- alpha-quartz SiO₂, B–S complex (B_Si–S_O), q = -1, point group C1: HSE06 at r²SCAN's lattice interatomic distance d_B–O from the defect B, averaged over 3 adjacent O atoms 1.437 Å